{"formula": "Au₈In", "sg": "C2/m", "xc": "DFT (PBEsol)", "heat of formation [eV/atom]": -0.06}
{"formula": "PdNiCu₂", "sg": "R3̄m", "xc": "SevenNet-l3i5 (machine-learned potential)", "heat of formation [eV/atom]": -0.01}
{"formula": "CuAl₂Ru₂", "sg": "P4/m", "xc": "PET-OMat-S (machine-learned potential)", "heat of formation [eV/atom]": -0.40}
{"formula": "RuPdSi₄", "sg": "R3̄m", "xc": "r2SCAN meta-GGA", "heat of formation [eV/atom]": -0.25}
{"formula": "Y6As4PBi", "sg": "C2/m", "xc": "DFT (PBEsol)", "heat of formation [eV/atom]": -1.47}
{"formula": "Rb₂KNaPb₄Sb₄", "sg": "Cm", "xc": "DFT-LDA", "remark": "doubtful: it includes the strain energy of another functional's geometry", "heat of formation [eV/atom]": -0.30}
{"formula": "TaNbCo₂", "sg": "P2₁/m", "xc": "r2SCAN meta-GGA", "heat of formation [eV/atom]": -0.11}
{"formula": "Ca₄O₃F₂", "sg": "C2/m", "xc": "DFT-LDA", "remark": "doubtful: it includes the strain energy of another functional's geometry", "heat of formation [eV/atom]": -3.48}
{"formula": "MgCd₈", "sg": "I4/mmm", "xc": "SevenNet-l3i5 (machine-learned potential)", "heat of formation [eV/atom]": -0.02}
{"formula": "Nb3MoN4", "sg": "Amm2", "xc": "DFT (PBEsol)", "heat of formation [eV/atom]": -1.18}
{"formula": "TaNb₂Ge₆", "sg": "C222", "xc": "OFR2", "heat of formation [eV/atom]": -0.30}
{"formula": "Hf₆GaBi₂", "sg": "P6̄2m", "xc": "DFT (PBEsol)", "heat of formation [eV/atom]": -0.32}
{"formula": "Hf₅Zr₃S₄", "sg": "Cm", "xc": "PET-OMat-S (machine-learned potential)", "heat of formation [eV/atom]": -1.05}
{"formula": "Ag2HgSnS2Se2", "sg": "C2", "xc": "HSE06 hybrid DFT", "heat of formation [eV/atom]": -0.33}
{"formula": "Hf₅TiC₂N₄", "sg": "C2/m", "xc": "r2SCAN meta-GGA", "heat of formation [eV/atom]": -1.76}
{"formula": "BaCaAg2TeSF2", "sg": "Imm2", "xc": "DFT (PBEsol)", "heat of formation [eV/atom]": -1.96}
{"formula": "NbCr₆SnGe₅", "sg": "P6̄m2", "xc": "r2SCAN meta-GGA", "heat of formation [eV/atom]": 0.15}
{"formula": "PdAu₃In₂", "sg": "C2/m", "xc": "HSE06 hybrid DFT", "remark": "doubtful: it includes the strain energy of another functional's geometry", "heat of formation [eV/atom]": -0.26}
{"formula": "Mg₂AlGa₃Te₈", "sg": "C2", "xc": "HSE06 hybrid DFT", "heat of formation [eV/atom]": -0.63}
{"formula": "La3Pt4Zn2Cd2", "sg": "Imm2", "xc": "r2SCAN meta-GGA", "heat of formation [eV/atom]": -0.91}
{"formula": "Hf₂TiTe₆", "sg": "C2/m", "case": "isolated sheet, 1 ML", "xc": "optB88-vdW", "remark": "doubtful: it includes the strain energy of another functional's geometry", "heat of formation [eV/atom]": -0.71}
{"formula": "VHfTaC₃", "sg": "I4mm", "xc": "HSE06 hybrid DFT", "remark": "doubtful: it includes the strain energy of another functional's geometry", "heat of formation [eV/atom]": -0.67}
{"formula": "Mo₁₀B₄AsP", "sg": "I422", "xc": "HSE06 hybrid DFT", "heat of formation [eV/atom]": -0.39}
{"formula": "RbNpCuS₃", "sg": "Cmcm", "xc": "DFT (PBEsol)", "heat of formation [eV/atom]": -1.14}
{"formula": "BaGaAlS4", "sg": "P4/nbm", "xc": "DFT (PBEsol)", "heat of formation [eV/atom]": -1.36}
{"formula": "YZr3", "sg": "P63/mmc", "xc": "PET-OMat-S (machine-learned potential)", "heat of formation [eV/atom]": 0.06}
{"formula": "MgGaAlSeS₂Te", "sg": "P1", "xc": "PBEsol+D3(BJ)", "heat of formation [eV/atom]": -0.89}
{"formula": "IrIn₅", "sg": "I4/mcm", "xc": "r2SCAN meta-GGA", "heat of formation [eV/atom]": -0.18}
{"formula": "CaRhBi", "sg": "Pnma", "xc": "PET-OMAD-S (machine-learned potential)", "heat of formation [eV/atom]": -0.60}
{"formula": "Ti₄C₃O", "sg": "Pm3̄m", "xc": "r2SCAN meta-GGA", "heat of formation [eV/atom]": -1.52}
{"formula": "TiPt₄", "sg": "Imma", "xc": "HSE06 hybrid DFT", "remark": "doubtful: it includes the strain energy of another functional's geometry", "heat of formation [eV/atom]": -0.76}
{"formula": "Nb2MoWSe8", "sg": "Pmm2", "xc": "DFT-LDA", "remark": "doubtful: it includes the strain energy of another functional's geometry", "heat of formation [eV/atom]": -0.76}